DFT results

Calculations on a Ga atom (bonded to 4 O; 3.23 Å from the defect) at an O vacancy holding one H (charge -1; as H on metal; the missing O was bonded to 1 In, 1 Ga and 2 Zn; nearest metals Zn at 1.6 Å, In at 1.6 Å, Zn at 2.1 Å, Zn at 2.4 Å and Ga at 2.9 Å) in In-Ga-Zn oxide (amorphous, 1:1:4 metal atomic ratio) with DFT-r2SCAN (remark: not checked against measurements; a learned potential made the glass; it may ionize in a larger cell; metals trap two of the electrons, and in HSE06 such forms are almost never as stable as charge +1; without the cell's charged background, about 0.2 eV higher per unit of positive charge; with the core hole its sign may differ) yield a Ga 1s BE shift (initial state only) vs. mean Ga BE of the defect-free film of 0.24 eV and a ΔEB(Ga 1s, initial state) with respect to the same site in the defect-free cell of -0.24 eV.